Calculated properties

formula & space group & theory & remark & result \\
\hline
monoclinic AgAs2O6 & C2/m, #12 & r²SCAN & - & largest atomic moment 0.46 μB; magnetisation 0.00 T; lead of parallel spins over the best other order -52 meV per magnetic atom \\
rhombohedral Ac4FeGa3O12 & R-3c, #167 & r2SCAN+U & - & largest atomic moment 3.98 μB; magnetisation 0.00 T; lead of parallel spins over the best other order -2 meV per magnetic atom \\
tetragonal Ti4In2N & I41/amd, #141 & r²SCAN & - & largest atomic moment 0.26 μB; magnetisation 0.00 T; size of the spin polarisation at Fermi level 0.00 %; lead of parallel spins over the best other order -7 meV per magnetic atom \\
hexagonal Ca6PtGa2 & P-62m, #189 & r²SCAN & the magnetic order is undecided & largest atomic moment 0.03 μB; magnetisation 0.03 T; size of the spin polarisation at Fermi level 32 % \\
Co2GaAl & Fm-3m & r²SCAN & - & largest atomic moment 0.71 μB; magnetisation 0.00 T; size of the spin polarisation at Fermi level 0.00 %; lead of parallel spins over the best other order -33 meV per magnetic atom \\
Ba4Au2Br & R-3m & r2SCAN+rVV10 & the magnetic order is undecided & largest atomic moment 0.04 μB; magnetisation 0.03 T; size of the spin polarisation at Fermi level 39 % \\
Ra5Hg4Sb2 & P-3m1 & r2SCAN+D4 & the magnetic order is undecided & largest atomic moment 0.03 μB; magnetisation 0.02 T; size of the spin polarisation at Fermi level 18 % \\
tetragonal ordered Ba0.5Sr1.5MnTiO6 & P-4m2, #115 & r²SCAN & - & largest atomic moment 2.43 μB; magnetisation 0.00 T; lead of parallel spins over the best other order -26 meV per magnetic atom \\